First-principles data

## m-HfO$_{2}$, vacant Hf site (VHf), charge +1, spin 1/2, about C1 symmetry, nucleus: Hf with 7 O at 2.01 to 2.36 Å, 2.1 Å from the atom with the most spin
DFT-HSE06 results
remark: a lower, rearranged state exists; the state is in doubt; the isotropic part lacks core polarization
¹⁷⁷Hf principal hyperfine coupling constant (smallest in magnitude): -31.8 MHz
principal component of A(¹⁷⁷Hf) with the second-largest magnitude: -34.0 MHz
¹⁷⁷Hf A-tensor eigenvalue of largest magnitude: -35.6 MHz